Calculated properties

Task: estimate the r2SCAN meta-GGA result for Fe6TaZr2 (R-3m).
Answer: incompressibility 151 GPa

Q: What does r2SCAN+U give for NiZn4O5 (R3m)?
A: The incompressibility is 150 GPa.